Computed values

Mo4Cr3 (I4/mmm), W(Cr) (8-fold site), on 1 of 15 sublattice sites by r2SCAN meta-GGA → ΔE_sub -0.2 eV
ordered Ni3Cu2Al0.5Ga0.5 (C2/m) by DFT (PBEsol) → atomic volume 11 Å³/atom
Ta5Te2 (I4/mmm), sheet, 2 layers by rMS-RPBEl → density of states N(E) averaged over approximately EF ± 0.2 eV 0.686 states/eV per atom
ScBiSe3 (R3m), Ti substituting for Sc, 25% Ti by vdW-DF2 → computed largest spacing between adjacent energy levels near the Fermi level 0.761 eV, computed energy of the lowest unoccupied state relative to the highest occupied state 0.000 eV